Calculated properties

## one N atom replacing one O atom in amorphous In-Ga-Zn oxide (In:Ga:Zn atomic ratio 1:3:2), O site originally coordinated by three Ga at 1.86, 1.87 and 2.19 Å and one In at 2.30 Å
HISS results
remark: a learned potential made the glass; not checked against measurements, and a related check on crystals missed; a single hole may be bound too weakly; one site in one model
transition level below conduction band (0/-1): 1.77 eV
transition level above valence band (0/-1): 1.91 eV

## interstitial O in amorphous InGaZnO4 (cooled at 3 K/ps), at a site where it rests at charge 0 as a peroxide ion, with O bonded to Ga at 1.93 Å, Ga at 1.94 Å, and O bonded to In at 2.25 Å, Zn at 2.38 Å
HSE06 hybrid DFT results
remark: a learned potential made the glass; not checked against measurements, and a related check on crystals missed; the RPA puts such levels lower in energy; one site in one model
transition level below conduction band (0/-2): 0.80 eV

## interstitial H in amorphous In-Ga-Zn oxide (In:Ga:Zn = 5:1:6), 162-atom sample no. 1
r2SCAN meta-GGA results
remark: a learned potential made the glass; not checked against measurements; the RPA puts such levels lower in energy; the trap may ionise in a larger cell
transition level below conduction band (+1/-1, between each charge's most stable site): -1.00 eV

## an interstitial O2 molecule in amorphous In-Ga oxide (In:Ga = 1:2), at a site beside a void where it rests at charge 0 as a triplet O2 molecule, with O bonded to no metal, and O bonded to no metal
HSE06 (relaxed in HSE06) results
remark: a learned potential made the glass; not checked against measurements, and a related check on crystals missed; one site in one model; includes a lasting rearrangement of the glass
transition level below conduction band (0/-2): 1.05 eV
transition level below conduction band (-1/-2): 0.94 eV